Simulation summary

With transition-state theory on optB88-vdW//r²SCAN+rVV10, we obtain for the reaction HfCp(NMe2)3 → C11H22HfN3* + H* (by C-H scission; HfCp(NMe2)3 = (cyclopentadienyl)tris(dimethylamido)hafnium) at a full inhibitor layer of benzenethiol (bound by PhSH → C6H5S* + ½ H2; 1.9 per nm²), less one molecule per cell, on bare Ru(0001) (1.57 nm² cell, gas at 10 Pa) (remark: not checked against measurements; an unconfirmed saddle; assumes that the H is carried off; the inhibitors move aside, over an unknown barrier; with estimated vibrations) a log10(r_net / s⁻¹) per site at 150 °C, competing reactions neglected of 4.1, a log10(r_net / s⁻¹) per site at 250 °C, competing reactions neglected of 3.7 and a log10(r_net / s⁻¹) per site at 350 °C, competing reactions neglected of 2.2.

With r²SCAN+rVV10, we obtain for the reaction [C4H9S]* + Zr(NMe2)4 → NMe2* + [C4H9S]Zr(NMe2)3 (Zr(NMe2)4 = tetrakis(dimethylamido)zirconium) at a full inhibitor layer of butanethiol (bound by BuSH → C4H9S* + ½ H2; 6.1 per nm²), less one molecule per cell, on bare W(110) (1.48 nm² cell) (remark: not checked against measurements; from a constrained structure, not a true saddle; the reference layer relaxed to a lower form) a ΔE‡ relative to the separated reactants of 4.33 eV and an activation energy from the adsorbed state of 5.03 eV.

Calculations on bis(ethylcyclopentadienyl)ruthenium adsorbed on a full inhibitor layer of (tert-butyl)(dimethylamino)dimethylsilane (bound by SiMe2(tBu)(NMe2) + H* → SiC6H15* + C2H7N; 2.1 per nm²) on amorphous SiO2 with 4.1 OH per nm² (1.45 nm² cell) with transition-state theory on ωB97M-V//r²SCAN+rVV10 (remark: not checked against measurements; one patch of a glass that a learned potential made; the slab has a lower form; with estimated vibrations) yield an Arrhenius Ea for molecular desorption at 250 °C of 0.83 eV, a decadic logarithm of the molecular desorption rate constant in s⁻¹ at 150 °C of 8.3, a decadic logarithm of the molecular desorption rate constant in s⁻¹ at 250 °C of 10.2 and a decadic logarithm of the molecular desorption rate constant in s⁻¹ at 350 °C of 11.5.

Calculations on the reaction SiMe2(C2H4CF3)(NMe2) → SiMe2(C2H4CF3)* + NMe2* (SiMe2(C2H4CF3)(NMe2) = (dimethylamino)dimethyl(3,3,3-trifluoropropyl)silane) on TiN (100), bare (at a gas pressure of 10 Pa, in a 1.16 nm² simulation cell) with transition-state theory on r²SCAN+rVV10 (remark: this method missed its lab check on sticking probabilities; with estimated vibrations) yield a log10 of the prefactor of the reaction from the adsorbed state in s⁻¹ at 250 °C of 12.2 and a base-10 logarithm of the unimolecular rate constant from the adsorbed state in s⁻¹ at 250 °C of 1.5.

Calculations on the reaction RuO4 → RuO4* (between the inhibitors) at a full inhibitor layer of butyltrihydroxysilane (bound by Si(nBu)(OH)3 → SiC4H11O3* + ½ H2; 5.4 per nm²), less one molecule per cell, on pristine Cu(111) (in-plane cell area 1.48 nm²) with r²SCAN+rVV10 (remark: not checked against measurements; the inhibitors move aside, over an unknown barrier; the reference layer relaxed to a lower form; the top may be a constrained point on the way into the layer) yield a ΔE‡ relative to the separated reactants of -0.63 eV and an activation energy from the adsorbed state of 0.17 eV.

With r²SCAN+rVV10, we obtain for the reaction O-H* + MoO2Cl2 → O-MoO2Cl* + HCl at a full inhibitor layer of butylphosphonic acid (bound by BuPO3H2 → PC4H10O3* + H*; 2.8 per nm²) on (0001) surface of wurtzite CoO bearing 5.7 bridging OH groups per square nanometre, representing cobalt native oxide (in-plane cell area 1.40 nm²) (remark: not checked against measurements; other bonds change too) an E(adsorbed products) − E(separated reactants) of -0.57 eV and a reaction energy between isolated reactants and isolated products of -0.08 eV.

Calculations on the reaction MoO2Cl2 → MoO2Cl* + Cl* at a full inhibitor layer of butanethiol (bound by BuSH + F* → C4H9S* + HF; 4.2 per nm²) on amorphous HfO2 bearing 6.7 fluorine atoms per square nanometer (in-plane cell area 1.19 nm²) with HSE06-D3(BJ)//r²SCAN+rVV10 (remark: not checked against measurements; from a constrained structure, not a true saddle; one patch of a glass that a learned potential made; the slab has a lower form) yield a ΔE‡ relative to the separated reactants of 0.13 eV, an activation energy from the adsorbed state of 1.32 eV and a transition-state destabilization by the inhibitor (positive if raised), inhibited minus uninhibited surface at their respective best sites of 1.19 eV.

Calculations on the reaction C10H23OSi* + H2 → C10H24OSi + H* at a full inhibitor layer of (dimethylamino)dimethyl(octyl)silane (bound by SiMe2(nOct)(NMe2) + H* → SiC10H23* + C2H7N; 2.7 per nm²) on amorphous Al2O3 surface bearing 7.2 OH groups per nm² (at a gas pressure of 10 Pa, in a 1.11 nm² simulation cell) with transition-state theory on optB88-vdW//r²SCAN+rVV10 (remark: r2SCAN+rVV10 missed its lab check on layers' densities and losses; one patch of a glass that a learned potential made; the slab has a lower form) yield an Ea,des of the gaseous product at 250 °C (Arrhenius) of 1.36 eV and a decadic logarithm of the rate constant for release of the gaseous product from the surface in s⁻¹ at 250 °C of 7.9.